DFT results

## full-Heusler AlCo2Cr, +1% biaxial strain in the (001) plane
DFT-HSE06 results
electronic density of states near the Fermi level (within about 0.2 eV): 0.309 states/eV per atom
spin polarization near the Fermi level: 66.90 %
largest local spin magnetic moment μ_spin: 1.192 Bohr magnetons
strain energy per atom: 1.812 meV/atom
avg. in-plane stress (+ = tension): 2.643 GPa

## NbSi4C5 in P3m1
DFT-r2SCAN results
electronic density of states near the Fermi level (within about 0.2 eV): 0.314 states/eV per atom

## TaRbF3 in Pm-3m, no. 221, -1.5% biaxial strain in the (001) plane
AM05 results
electronic density of states near the Fermi level (within about 0.2 eV): 1.062 states/eV per atom

## GaYH6 in R-3m, no. 166, +1% biaxial strain in the (0001) plane
DFT-HSE06 results
electronic density of states near the Fermi level (within about 0.2 eV): 0.045 states/eV per atom
strain energy per atom: 0.903 meV/atom
avg. in-plane stress (+ = tension): 1.700 GPa

## TiNbP2 in P-3m1, on the lattice of TiWP2
DFT-r2SCAN results
electronic density of states near the Fermi level (within about 0.2 eV): 0.634 states/eV per atom
mean Fermi velocity ⟨v_F⟩: 3.357 10⁵ m/s
unscreened plasma energy averaged over polarisation directions: 4.083 eV
intraband plasma energy for polarisation parallel to the basal plane: 4.149 eV
Drude ħω_p (c-axis component): 3.946 eV
in-plane ρλ product: 12.84 10⁻¹⁶ Ω m²

## 1T-TiS2, +1% uniaxial strain along [11-20]
vdW-DF3-opt1 results
electronic density of states near the Fermi level (within about 0.2 eV): 0.185 states/eV per atom
mean Fermi velocity ⟨v_F⟩: 2.982 10⁵ m/s
strain energy per atom: 0.735 meV/atom
uniaxial stress σ (positive in tension): 1.311 GPa

## Ta2Hf2CN3 in Pmmm, no. 47
DFT-r2SCAN results
electronic density of states near the Fermi level (within about 0.2 eV): 0.322 states/eV per atom

## Ga4Co3Mn in P4/mmm, no. 123, +3% uniaxial strain along [001]
LDA (VWN) results
electronic density of states near the Fermi level (within about 0.2 eV): 0.556 states/eV per atom
spin polarization near the Fermi level: -0.03 %
largest local spin magnetic moment μ_spin: 2.505 Bohr magnetons

## PdPtFeTa in I-4m2, no. 119, +2% biaxial strain in the (001) plane
rVV10+SOC results
electronic density of states near the Fermi level (within about 0.2 eV): 1.125 states/eV per atom
largest local spin magnetic moment μ_spin: 2.010 Bohr magnetons
maximum absolute m_orb over all atomic sites: 0.086 Bohr magnetons

## IrCrTa2 in P4/mmm, no. 123, at 4 GPa
DFT-r2SCAN results
electronic density of states near the Fermi level (within about 0.2 eV): 0.642 states/eV per atom
mean Fermi velocity ⟨v_F⟩: 3.988 10⁵ m/s

## Zr5Mo in Cmmm
DFT-HSE06 results
electronic density of states near the Fermi level (within about 0.2 eV): 0.848 states/eV per atom

## B4N2PAs in P3m1, no. 156, +1.5% shear strain between [11-20] and [0001]
MS-B86bl results
electronic density of states near the Fermi level (within about 0.2 eV): 0.050 states/eV per atom
strain energy per atom: 0.991 meV/atom
τ_shear: 2.215 GPa